DFT results

| compound | space group | method | remark | magnetic moment [μB per atom] |
|---|---|---|---|---|
| Cl10Mn3Te | Pnn2 | r2SCAN+rVV10 | the magnetic order is undecided | 0.36 |
| Cr6S7Se2 | Pca21 | r2SCAN+rVV10 | - | 1.20 |
| AlO3Sc | P63cm | r2SCAN+U | - | 0.00 |
| CoGa4Pd7 | P21/m | r²SCAN | - | 0.00 |
| InN4SbZn2 | I-4 | r²SCAN | - | 0.00 |
| Al5C6CrTa12 | P-62m | PBEsol | - | 0.04 |
| Mn3Au | P63/mmc | r²SCAN | - | 0.95 |
| Mn3Sn | Pm-3m | r²SCAN | - | 1.06 |
| ScPt2Ga | Fm-3m | r²SCAN | - | 0.00 |
| Mg3O6W | P21/c | r2SCANh | - | 0.00 |
| IrZn2Sb | P63/mmc | r2SCAN+rVV10 | - | 0.00 |
| AuF3Zn | P-1 | r²SCAN | - | 0.00 |
| BeMg3O4 | Cmc21 | HSE06 | - | 0.00 |
| AgFePd6 | Fm-3m | r²SCAN | - | 0.66 |
| V10Si6B | P-31m | r²SCAN | - | 0.00 |
| GePoY | P-3m1 | r²SCAN | - | 0.00 |